Simulation summary

ScTlSnBr6 [P312], +1.5% uniaxial strain along [1-100] / SCAN0 / computed energy gap 4.5 eV